compound; system; method; remark; energy of the transition state relative to the gas-phase reactant [eV]; energy of the transition state less that on the clean surface, both relative to the gas [eV]
reaction Ru(CH2CHCHCH2)(PhEt)* → Ru(CH2CHCHCH2)* + PhEt* on Ru(0001) precovered with 7.5 H per nm²; 1.59 nm² cell, PhEt: ethylbenzene; r²SCAN+rVV10//rev-vdW-DF2; the same calculation in rev-vdW-DF2 missed its lab check on clean surfaces' barriers; -3.64; 0.17